When gaseous AlBr3(NHMe2) (name: tribromo(dimethylamine)aluminium) is calculated with G0W0@ωB97X-D3(BJ)//ωB97X-D3(BJ) (remark: not checked against measurements), the BE of occupied level 14 (levels counted from the highest, degeneracies grouped) is 22.8 eV, the BE of occupied level 15 (levels counted from the highest, degeneracies grouped) is 23.5 eV, the BE of occupied level 16 (levels counted from the highest, degeneracies grouped) is 23.6 eV, the BE of occupied level 17 (levels counted from the highest, degeneracies grouped) is 24.1 eV and the BE of occupied level 18 (levels counted from the highest, degeneracies grouped) is 30.5 eV.
When gaseous SnCl4(OH2) (name: aquatetrachlorotin) is calculated with G0W0@ωB97X-D3(BJ)//ωB97X-D3(BJ) (remark: not checked against measurements), the BE of occupied level 14 (levels counted from the highest, degeneracies grouped) is 25.9 eV and the BE of occupied level 15 (levels counted from the highest, degeneracies grouped) is 34.1 eV.
We ran G0W0@ωB97X-D3(BJ)//ωB97X-D3(BJ) on gaseous BCpMe2 (name: (cyclopentadienyl)dimethylborane) (remark: not checked against measurements) and found that its BE of occupied level 14 (levels counted from the highest, degeneracies grouped) is 22.0 eV, its BE of occupied level 15 (levels counted from the highest, degeneracies grouped) is 22.5 eV, its BE of occupied level 16 (levels counted from the highest, degeneracies grouped) is 23.0 eV and its BE of occupied level 17 (levels counted from the highest, degeneracies grouped) is 26.5 eV.
We ran G0W0@ωB97X-D3(BJ)//ωB97X-D3(BJ) on gaseous MgCp(OSiMe3) (name: (cyclopentadienyl)(trimethylsiloxo)magnesium) (remark: not checked against measurements) and found that its BE of occupied level 14 (levels counted from the highest, degeneracies grouped) is 22.4 eV, its BE of occupied level 15 (levels counted from the highest, degeneracies grouped) is 22.8 eV, its BE of occupied level 16 (levels counted from the highest, degeneracies grouped) is 27.3 eV and its BE of occupied level 17 (levels counted from the highest, degeneracies grouped) is 28.0 eV.